Calculated properties

* amorphous In-Ga-Zn-O (In:Ga:Zn = 1:2:1), Ga atom (with a share of the trapped electrons; neighbours O at 1.89, 1.93 and 1.98 Å; nearest metal In at 2.60 Å; 2.78 Å from the defect) at interstitial H (charge -1; as a hydroxyl; nearest metals Zn at 2.3 Å, Zn at 2.4 Å, Zn at 2.6 Å, Ga at 2.8 Å and Ga at 3.5 Å): r2SCAN (remark: a learned potential made the glass; metals trap two of the electrons, and in HSE06 such forms are almost never as stable as charge +1; includes a lasting rearrangement of the glass) increase in s-electron count within the atomic sphere relative to the same atom without the defect 0.10
* thermal ALD of TiSi2 on Si/Ti-terminated C54-TiSi2(131) (axes a < b < c) from Ti(CH3)2Cp2, then Si2Cl6, then H2, doses: 10 Pa for 2 s then 100 Pa for 10 s then 100 Pa for 10 s, with 5 s purges: a mean-field microkinetic model on RPBE//rev-vdW-DF2 (worse than guessing on published processes) (remark: this model missed its lab check; the model has no sink for the precursor's carbon, so any that stays limits growth; no growth of TiSi2, with solid TiC favoured; that may be false, as this functional puts deposition too far uphill) net Si deposition per ALD cycle at 100 °C 0.00 atoms/nm², net Ti deposition per ALD cycle at 100 °C 0.00 atoms/nm², net Si deposition per ALD cycle at 200 °C 0.00 atoms/nm², net Ti deposition per ALD cycle at 200 °C 0.00 atoms/nm², net Si deposition per ALD cycle at 300 °C 0.00 atoms/nm², net Ti deposition per ALD cycle at 300 °C 0.00 atoms/nm²
* out-diffusion of sulfur at the (100) face of copper, 1.7 S atoms/nm², from its most stable site 2.15 to 4.3 Å deep to that on the surface: RPBE on rescaled rev-vdW-DF2 geometries (remark: not checked against measurements; the saddle leads to a state with a displaced host atom) overall energy barrier without zero-point correction 0.08 eV
* amorphous indium-zinc oxide (2:1 In:Zn), O atom (bonded to 4 Zn; 3.18 Å from the defect) at an O vacancy (charge 0; the missing O was bonded to 3 In and 1 Zn; nearest metals Zn at 1.8 Å, In at 1.8 Å, In at 2.5 Å, In at 2.7 Å and Zn at 3.8 Å): r2SCAN (remark: not checked against measurements; a learned potential made the glass; with the core hole its sign may differ) O 1s binding energy shift in the initial-state approximation, relative to the O mean in the pristine film 0.30 eV, O 1s binding energy shift in the initial-state approximation, relative to the same atom without the defect -0.11 eV
* amorphous In-Zn oxide (In:Zn = 1:5), H atom (of a hydroxyl; nearest O at 0.982 and 1.84 Å; its O has Zn at 1.93 Å (which has 4 O), Zn at 1.97 Å (4 O)) at interstitial H (charge +1; as a hydroxyl; nearest metals Zn at 2.4 Å, Zn at 2.6 Å, Zn at 2.6 Å, Zn at 2.8 Å and Zn at 2.9 Å): HSE06 on r2SCAN geometries (remark: such values missed their lab check, which had only other elements; a learned potential made the glass; includes a lasting rearrangement of the glass) NQCC C_Q for ²H 0.240 MHz, EFG asymmetry parameter η 0.05
* Zn₂SnO₄ (P₄₁₂₂) with 25% of the Sn sites occupied by Ge (3.1×10²¹ cm⁻³), periodic array of neutral dopants, at the undoped r2SCAN lattice, no spin-orbit coupling: r2SCAN (remark: not checked against measurements) calculated undoped host band gap 2.006 eV
* isolated slab with 6 metal-atom layers built from bulk P21/c Hf₀.₅Zr₀.₅O₂ in the (001) orientation, Hf and Zr in alternate planes, 2×1 cell, bare, doped with 1 Ba for Hf and 1 O vacancy per 53 Å² cell, dopants in the outermost cation layer at the face with the lower vacuum level before doping: r2SCAN+rVV10 (remark: not checked against measurements; includes a lasting rearrangement of the host) mean Δ bond vector, doped vs undoped, cation layer 1 from the face with the higher undoped vacuum level 0.01 angstrom, mean Δ bond vector, doped vs undoped, cation layer 2 from the face with the higher undoped vacuum level 0.02 angstrom, mean Δ bond vector, doped vs undoped, cation layer 3 from the face with the higher undoped vacuum level 0.03 angstrom, mean Δ bond vector, doped vs undoped, cation layer 4 from the face with the higher undoped vacuum level 0.06 angstrom, mean Δ bond vector, doped vs undoped, cation layer 5 from the face with the higher undoped vacuum level 0.18 angstrom, mean Δ bond vector, doped vs undoped, cation layer 6 from the face with the higher undoped vacuum level 0.73 angstrom
* Zr substituting for one Ti atom at a depth of 3.8 Å in Si/Ti-terminated Ti₅Si₃(0001): r2SCAN+rVV10 on rescaled rev-vdW-DF2 geometries (remark: the same calculation in rev-vdW-DF2 missed its lab check on pure metals; the slab may have a lower magnetic state) substitution energy E_sub (Zr on the Ti site, elemental solid reference states) 0.74 eV
* AsGa in F-43m, Si on the As sublattice at the Ga-terminated core of the Frank partial dislocation of vacancy character, Burgers vector 1/3⟨111⟩, line along ⟨110⟩, fault plane (111), lowest core structure found, one defect per 16.0 Å of line: r2SCAN distance between Si and its closest neighboring atom at the core, charge -1 2.43 angstrom, q_Löwdin(Si) at the dislocation core, defect charge q = -1 -0.06 e, lowest-energy site to core center distance (q = -1) 5.4 angstrom, ΔV/V (Voronoi) of its most favorable site in the clean core (q = -1) 14.7 %
* amorphous indium-zinc oxide (1:2 In:Zn), O atom (bonded to 2 In and 2 Zn; 2.95 Å from the defect) at interstitial H (charge -1; as H on metal; nearest metals Zn at 1.6 Å, In at 2.2 Å, Zn at 2.4 Å, Zn at 3.1 Å and In at 3.3 Å): HSE06 on r2SCAN geometries (remark: such values missed their lab check; a learned potential made the glass; usually not the lowest form at this charge) ¹⁷O quadrupolar coupling constant C_Q -2.70 MHz
* ordered Hf₀.₅Zr₀.₅O₂ in P-1, Mn_Hf defect, an ordered alloy: r2SCAN with HSE06 band edges (remark: less sure for a partly filled d or f shell; the host's gap may be too narrow; this method missed its lab check) E(1-/0) - E_VBM 2.37 eV, E_CBM - E(1-/0) 3.01 eV, E(2-/1-) - E_VBM 3.01 eV, E_CBM - E(2-/1-) 2.37 eV
* α-cristobalite SiO₂(101) at a surface chlorine coverage of 4.9 nm⁻², surface Si atom (bonded to 3 O, and to C of the adsorbate; 2.3 Å below the adsorbate-free surface's top heavy atom) beside reacted AlMe2Cl (split into CH3AlCl2 (with Cl from the slab, on Cl) and CH3 (on Si)), coverage 0.61 per nm²: PBEsol ΔSCF on r2SCAN+rVV10 geometries (remark: its lab check passed, but had no case like this; other products may be lower) binding energy E_b of the silicon 2p3/2 level with respect to the vacuum level of the surface without adsorbates (calibrated to one measured line) 108.00 eV, Si 2p3/2 binding energy shift relative to the substrate peak -0.78 eV
* saddle point for H diffusing into stepped Ir(211), the most weakly bound atom of an adsorbed layer of 15.1 H atoms/nm² (11 per cell), with the others left on the surface, between its most stable site on the surface and that up to 2.15 Å deep: rev-vdW-DF2 largest H-induced displacement of a host atom (all H atoms in the cell combined) 0.19 angstrom, E_strain of the host lattice (whole cell, due to all H atoms) 0.60 eV
* wurtzite GaN in P6₃mc, Sc_Ga–Fe_Ga, charge 0, spin 5/2, about C1 symmetry, nucleus: Ga with 4 N at 1.94 to 1.95 Å, 3.16 Å from the atom with the most spin, mean of 2 alike: HSE06 (remark: the isotropic part lacks core polarization) gallium-69 hyperfine parameter along the principal axis of weakest coupling 5.05 MHz, ⁶⁹Ga A-tensor eigenvalue of intermediate magnitude 5.84 MHz, gallium-69 hyperfine parameter along the principal axis of strongest coupling 8.26 MHz
* magnesium and tungsten co-doped zinc blende AlN, 25 at.% Mg and 8.33 at.% W on the cation sublattice, stress-free, one quasi-random Al32Mg12W4N48 cell: r2SCAN (remark: not checked against measurements) ΔE vs. wurtzite (B4) 2.0 meV per formula unit
* rocksalt-structured MgO/ZnO superlattice with (111) interfaces, 3 and 1 cation planes in turn, stress-free, space group R-3m, pseudocubic axes a ≤ b ≤ c: r2SCAN+rVV10 (remark: this method missed its lab check) soft-mode frequency (E ∥ a) 125 cm^-1, soft-mode frequency along the b axis 125 cm^-1, wavenumber of the soft transverse optical phonon polarised along c 125 cm^-1, Δε_soft/ε_ion along a 0.11, Δε_soft/ε_ion along b 0.11, proportion of the ionic dielectric response along c arising from the soft phonon 0.11
* F-covered amorphous Al₂O₃ (7.2 F atoms/nm²), ligand transfer F* + Al(C2H5)3 → C2H5* + AlF(C2H5)2, which hands C2H5 to a top Al atom (originally bonded to 2 O and 2 F), 1.11 nm² cell: ωB97M-V//r2SCAN+rVV10 (remark: not checked against measurements; one patch of a glass that a learned potential made; the surface is metastable, as it has a lower form) adsorption energy of the unreacted molecule (negative = exothermic) -1.78 eV, reaction energy ΔE = E(separated products) − E(separated reactants) -0.33 eV, ΔE_rxn (separated reactants → adsorbed products, before desorption) -1.37 eV, desorption energy of the product molecule 1.04 eV
* o-phase Hf₀.₅Zr₀.₅O₂(100) on an amorphous SiO₂ layer, Hf atom (bonded to 7 O at 2.02 to 2.50 Å and 1 Cl at 2.52 Å; bonded to the added Cl; 0.7 Å into the orthorhombic Hf0.5Zr0.5O2 from the interface) at an O vacancy with added Cl (charge +1; 0.6 Å into the orthorhombic Hf0.5Zr0.5O2 from the interface) in a stack: r2SCAN ΔSCF on HSE06 geometries (remark: atoms' shifts narrowly missed their lab check; one small model of the interface; the alloy is an ordered stand-in; the frozen core made Hf's shifts 21% too large in test molecules) Hf 4f core-level binding-energy shift relative to the mean line inside the defect-free orthorhombic Hf₀.₅Zr₀.₅O₂ 0.86 eV
* NH₂/NH-terminated β-Si₃N₄(0001) (6.0 NH₂ nm⁻², 6.0 NH nm⁻²), band of the rock of NH2 bonded to N (mixed with the bend of NH bonded to Mo and N; wag of NH2 bonded to two Si; one mode per cell) at the reacting site after the step N-MoF5* + N2H4 → N-MoF4(NHNH2)* + HF (earlier: MoF6 binds at N-H and loses F as HF; one surface proton had also moved), 1.5 nm² cell: PBEsol (remark: such values missed their lab check in r2SCAN+rVV10; the product may have lower forms) ν̃_harm 1165 cm^-1
* TiSi in Pnma, dissolved Cd, rich limits set by the pure elements or spontaneous vacancies, ignoring other compounds: PBEsol on r2SCAN geometries (remark: not checked against measurements) equilibrium activation energy for diffusion by the interstitial mechanism, relative to its most stable site (Ti-rich limit) 6.92 eV, equilibrium activation energy for diffusion by the interstitial mechanism, relative to its most stable site (Si-rich limit) 5.81 eV
* reactant complex of the gas-phase protolysis TaH3Cp2 + CH3C(O)OH → TaH3(CH3C(O)O)Cp + CpH, singlet: ωB97X-D3(BJ) Ta–C separation for the bond that undergoes scission in the reaction 2.38 angstrom, MBO(Ta–C) for the bond broken during the reaction 2.05, H–O separation for the bond that undergoes scission in the reaction 0.99 angstrom, MBO(H–O) for the bond broken during the reaction 0.88, separation of the tantalum and oxygen atoms between which the reaction forms a bond 4.00 angstrom, Mayer bond index of the Ta-O bond that the reaction creates 0.02
* gas-phase dissociation MnCpF → MnCp + F: CCSD(T)//ωB97X-D3(BJ) (remark: not checked against measurements) BDE at 0 K 5.47 eV
* amorphous SiOₓ with x = 1.75 (modelled as Si40O70), reaction Si-Si + H2 → Si-H + H-Si of one molecule with one Si-Si bond, mean over 2 typical bonds: r2SCAN+rVV10 (remark: this method missed its lab check on reaction energies; the glass is a bond-switching model; many such bonds gave no path) reaction energy relative to the gas-phase molecule and the pristine glass (negative = exothermic) 0.28 eV
* reactant complex (RC) for MoI₄ + (CH₃)₃CNH₂ → Mo((CH₃)₃CNH)I3 + HI (protolysis, gas phase), triplet: PW6B95-D3(BJ)//ωB97X-D3(BJ) (remark: not checked against measurements) H(298 K) − ΣH(free reactants, 298 K) -82.0 kJ mol⁻¹
* NV₂ in P-31m, Mg_V defect: r2SCAN (remark: not checked against measurements) dissolution energy of Mg with elemental bulk Mg and V as reference states 1.63 eV
* an Al vacancy near the interface of pseudomorphic Al0.25Ga0.75N on GaN(0001), 3.5 Å into the Al0.25Ga0.75N from interface 2, the N face, (000-1), of GaN against Al0.25Ga0.75N, at a site bonded to 4 N: HSE06 (remark: one site in one model; a broken-symmetry spin state) total spin magnetization in charge state +1 0.00 μ_B, d_min(N–N) across the vacancy, q = +1 3.55 angstrom, largest atomic Hirshfeld spin population, on N, charge state +1 -0.76 μ_B
* bare Co(0001), C atom (bonded to H, 2 C and Pt, and to Co of the surface; one of 2 alike) of intact adsorbed Pt(MeCp)Me3, coverage 1.19 per nm²: r2SCAN+rVV10 (remark: at best metastable, as a reacted form is lower) interatomic distance between bonded C and H atoms 1.08 angstrom, minimum bond distance r_min(C–C) 1.45 angstrom, max. C-C bond distance 1.47 angstrom, interatomic distance between bonded C and Pt atoms 2.40 angstrom, C(adsorbate)-Co(surface) bond distance 2.27 angstrom, height h above the top non-H atom of the adsorbate-free slab 2.4 angstrom
* Mn at the Si site of the Σ3 (112) symmetric tilt grain boundary about [1-10] in fluorite CoSi₂, 0.96 solute atoms per nm²: PBEsol + Landauer transport (remark: the same calculation in r2SCAN missed its lab check on pure metals' clean boundaries; what a magnetic solute adds depends strongly on the functional; may not be converged) solute-induced increase in specific grain boundary resistance 0.12 fΩ m², RA 1.72 fΩ m², R̄ 58.5 %, conductance per area from the Landauer formula 0.3392 ×10¹⁵ S/m²
* free-standing (101) slab of tetragonal (P42/nmc) ZrO₂ with 5 cation layers, indexed on a 3.6 × 3.6 × 5.2 Å cell, with 4 × (O replaced by NH) on each face per 45 Å² cell: r2SCAN+rVV10 (remark: not checked against measurements; sensitive to the arrangement of H) average bond length of 4-fold coordinated O at the surface with the lower vacuum level 2.21 angstrom, avg. O Bader charge (bound to 4 cations, lower-E_vac face) -1.36 e
* In₂O₃(111) (bixbyite, hydroxylated, bridging OH: 3.4 nm⁻²), Mo atom (in F5Mo; bonded to 5 F, and to O of the surface) of reacted MoF6 (split into F5MoO (with O from the slab, on In) and F (on In)), coverage 0.56 per nm²: HSE06 ΔSCF on r2SCAN+rVV10 geometries (remark: not checked against measurements; other products may be lower; less sure, as electrons probably drifted into a level that the hole pulls down; less sure for a transition metal in a compound) ΔBE(Mo 3d5/2) vs. gas-phase MoF₆ (reference Mo bonded to 6 F) -5.73 eV
* CoSi in P2₁3, freestanding 0.62-nm-thick (110)-oriented thin film, 12 atomic layers, both faces Si-terminated and cut 0.58 Å above the next Co/Si layer, with 3.7 Cl atoms/nm² adsorbed in an ordered layer on the top face, 300 K, current along [001]: r2SCAN (remark: not checked against measurements; magnetic here, unlike the bulk, perhaps spuriously; functionals differ widely on its moments; very sensitive to the Fermi level) ballistic conductance normalised to width 1.01 G₀/nm, specific ballistic conductance G_b/A 0.126 ×10¹⁵ S/m², ratio of ballistic conductance per cross-sectional area to that of the bulk 1.92, σ/σ_bulk in the constant relaxation time approximation with τ = τ_bulk 2.76, ratio of majority-spin to total ballistic conductance 67 %, ballistic conductance normalized to the clean-film value in the same crystallographic direction 0.573
* amorphous In-Ga-Zn-O (In:Ga:Zn = 2:1:1), O atom (bonded to 1 In, 1 Ga and 1 Zn; to 1 In, 1 Ga and 2 Zn without the defect; 2.63 Å from the defect) at an O vacancy (charge +2; the missing O was bonded to 3 In and 1 Zn; nearest metals In at 2.2 Å, In at 2.4 Å, In at 2.4 Å, Zn at 2.9 Å and Ga at 3.5 Å): HSE06 on r2SCAN geometries (remark: such values missed their lab check; a learned potential made the glass; includes a lasting rearrangement of the glass) ¹⁷O quadrupolar coupling constant C_Q 5.37 MHz